DFT results

Compound & System & Theory & Remark & Result \\
\hline
amorphous In-Zn mixed oxide with a molar In-to-Zn ratio of 1:2 & O atom (bonded to 1 In and 3 Zn; 3.68 Å from the defect) at interstitial H (charge +1; as a hydroxyl; nearest metals Zn at 2.2 Å, In at 2.5 Å, In at 2.7 Å, Zn at 2.8 Å and Zn at 2.9 Å) & r²SCAN & not checked against measurements; a learned potential made the glass; without the cell's charged background, about 0.2 eV higher per unit of positive charge; with the core hole its sign may differ & initial-state O 1s binding-energy shift (relative to its element's mean in the defect-free film) 0.21 eV; initial-state O 1s binding-energy shift (relative to the same atom without the defect) 0.20 eV \\
amorphous In-Ga-Zn-O (In:Ga:Zn = 5:1:3) & Zn atom (bonded to 5 O; 2.53 Å from the defect) at interstitial H (charge -1; as H on metal; nearest metals In at 1.8 Å, In at 2.0 Å, Zn at 2.5 Å, Zn at 2.7 Å and In at 2.9 Å) & LAK on r²SCAN geometries & such values missed their lab check; a learned potential made the glass; usually not the lowest form at this charge & quadrupole coupling C_Q of ⁶⁷Zn -13.2 MHz \\